Crystal, Space group, System, Method, Result
Sc3Ru2Au, P4/mmm, -, LDA, DOS within ~0.2 eV of EF 0.404 states/eV per atom
L10 VPt, -, +1% uniaxial strain parallel to [001], optB88-vdW, DOS within ~0.2 eV of EF 0.738 states/eV per atom; Fermi-surface average of vF 4.465 10⁵ m/s; strain energy Es 1.456 meV/atom; uniaxial tensile stress (negative in compression) 3.304 GPa
V-Cu compound VCu₂, Cmcm, -, BLYP, DOS within ~0.2 eV of EF 0.798 states/eV per atom
Ca-Zn-Al compound CaZn₃Al, I4mm, using the SrZn₃Al cell parameters, PBEsol, DOS within ~0.2 eV of EF 0.436 states/eV per atom; orientationally averaged unscreened plasma frequency 6.452 eV; intraband plasma frequency ωp (E ∥ ab) 6.293 eV; intraband plasma frequency ωp (E ∥ c) 6.758 eV; ρ × λ (directional average) 10.49 10⁻¹⁶ Ω m²; product of resistivity and electron mean free path in the ab plane 10.40 10⁻¹⁶ Ω m²
Ta₂CO, P3m1, -, r2SCAN, DOS within ~0.2 eV of EF 0.139 states/eV per atom; orientationally averaged unscreened plasma frequency 2.324 eV; intraband plasma frequency ωp (E ∥ ab) 2.648 eV; intraband plasma frequency ωp (E ∥ c) 1.476 eV; ρ × λ (directional average) 48.48 10⁻¹⁶ Ω m²; product of resistivity and electron mean free path in the ab plane 38.04 10⁻¹⁶ Ω m²
CuAl2-type Ta₂Ni, I4/mcm, -3% equibiaxial strain in (001), BEEF-vdW, DOS within ~0.2 eV of EF 1.120 states/eV per atom; strain energy Es 38.74 meV/atom; mean in-plane stress σ∥ (positive = tensile) -12.91 GPa
Ti-Cu-Al compound TiCu₃Al₂, P4/mmm, -, PBEsol+SOC, DOS within ~0.2 eV of EF 0.407 states/eV per atom; highest spin magnetic moment among all atomic sites 0.542 μ_B; maximum absolute site-resolved orbital moment m_orb 0.007 μ_B
hafnium tantalum boride (HfTaB₂), Amm2, -, rSCAN, DOS within ~0.2 eV of EF 0.293 states/eV per atom; Fermi-surface average of vF 6.059 10⁵ m/s